Crystal	Symmetry	expt.	Functional	Result
AcNbVO6	C2	-	r2SCAN+U	local magnetic moment on V 0.79 Bohr magnetons
CaUP2O8	Pnma	-	r2SCAN+U	local magnetic moment on U 1.72 Bohr magnetons
Nb2Y2GeSi	P4mm	-	r2SCAN	local magnetic moment on Nb 0.06 Bohr magnetons
PuCdKCl6	P-31c	-	r2SCAN+rVV10	local magnetic moment on Pu 4.71 Bohr magnetons
CaSr3Ba12	P4/mmm	-	r2SCAN	local magnetic moment on Ca 0.04 Bohr magnetons
CoPt3	P-6m2	CoPt3 (Cu3Au type, Pm-3m): ordered moment 1.64 μB (for Co, atomically ordered)	r2SCAN	local magnetic moment on Co 2.30 Bohr magnetons
UBe2RbCl8	R-3	-	r2SCAN+U	local magnetic moment on U 2.73 Bohr magnetons
Rb4N2Cl3	C2/c	-	r2SCAN+rVV10	local magnetic moment on N 0.15 Bohr magnetons
USr3S7	Imm2	-	r2SCAN+rVV10	local magnetic moment on U 1.88 Bohr magnetons
Li2TlReCl8	P-1	-	r2SCAN+rVV10	local magnetic moment on Tl -0.18 Bohr magnetons; local magnetic moment on Re 1.59 Bohr magnetons
PbCeBa	P4/nmm	-	r2SCAN	local magnetic moment on Ba 0.06 Bohr magnetons; local magnetic moment on Ce 1.46 Bohr magnetons; local magnetic moment on Pb -0.06 Bohr magnetons
RuFeTa2	Fm-3m	-	r2SCAN	local magnetic moment on Ta -0.11 Bohr magnetons; local magnetic moment on Fe 2.00 Bohr magnetons; local magnetic moment on Ru 0.16 Bohr magnetons
RhNiF6	Fm-3m	-	r2SCAN+U	local magnetic moment on Ni 1.75 Bohr magnetons; local magnetic moment on Rh 0.63 Bohr magnetons
Ta2CrSeS5	Cm	-	r2SCAN+rVV10	local magnetic moment on Cr 2.17 Bohr magnetons; local magnetic moment on Se -0.06 Bohr magnetons
UCr2K2S6	C2/m	-	r2SCAN	local magnetic moment on Cr 2.84 Bohr magnetons; local magnetic moment on U 1.89 Bohr magnetons
In2CuRh4Fe	P4/mmm	-	r2SCAN	local magnetic moment on Fe 3.49 Bohr magnetons; local magnetic moment on Rh 0.41 Bohr magnetons
NiGd6Te2	P-62m	-	r2SCAN+rVV10	local magnetic moment on Ni -0.08 Bohr magnetons; local magnetic moment on Te -0.06 Bohr magnetons
KSn2VCl8	P-1	-	r2SCAN+U+rVV10	local magnetic moment on V 1.74 Bohr magnetons
Fe2Ni2Cu	C2/m	-	r2SCAN	local magnetic moment on Fe 2.98 Bohr magnetons; local magnetic moment on Ni 0.74 Bohr magnetons; local magnetic moment on Cu 0.07 Bohr magnetons
BaBi2CoO10P2	P21/c	-	r2SCAN+U	local magnetic moment on Co 2.63 Bohr magnetons
Rh4Ni2Hf2B	I4/mmm	-	r2SCAN	local magnetic moment on Ni 0.18 Bohr magnetons; local magnetic moment on Rh 0.06 Bohr magnetons
PuSrNa2Br8	P2/m	-	r2SCAN+U	local magnetic moment on Pu 4.06 Bohr magnetons
Ga2Co4LaCa2	C2/m	-	r2SCAN	local magnetic moment on Ca -0.08 Bohr magnetons; local magnetic moment on La -0.12 Bohr magnetons
WVAs4	Cm	-	r2SCAN	local magnetic moment on V 0.67 Bohr magnetons; local magnetic moment on W 0.12 Bohr magnetons
Pu2Cs2Cl7	Cmmm	-	r2SCAN+rVV10	local magnetic moment on Pu 5.16 Bohr magnetons
FeNi4Li5O10	C2/m	-	r2SCAN+U	local magnetic moment on Fe 3.97 Bohr magnetons
ZnRh2Co	P4/mmm	-	r2SCAN	local magnetic moment on Co 2.45 Bohr magnetons; local magnetic moment on Rh 0.76 Bohr magnetons
BaSr3Zn	Pm-3m	-	r2SCAN	local magnetic moment on Ba -0.15 Bohr magnetons; local magnetic moment on Zn 0.20 Bohr magnetons
Ga2Co5Fe	I4/mmm	-	r2SCAN	local magnetic moment on Fe 3.04 Bohr magnetons; local magnetic moment on Ga -0.05 Bohr magnetons
U3LiRb3S8	R-3m	-	r2SCAN+rVV10	local magnetic moment on U 1.91 Bohr magnetons
UIr2	Fd-3m	-	r2SCAN	local magnetic moment on U 2.08 Bohr magnetons; local magnetic moment on Ir -0.17 Bohr magnetons
Yb2Ni21B6	Fm-3m	-	r2SCAN	local magnetic moment on Yb 0.63 Bohr magnetons